| Compound | Case | Method | Remark | Lowest unoccupied level of the slab's upper half (relative to vacuum) [eV] |
|---|---|---|---|---|
| a rearranged form of amorphous Si3N4 with NH2 and NH, after adsorbing 5.2 HF per nm² | 1.16 nm² cell | HSE06//r²SCAN+rVV10 | a rebuilt layer, which a real surface needn't reach; one patch of a glass that a learned potential made; the starting surface has a lower form | -1.06 |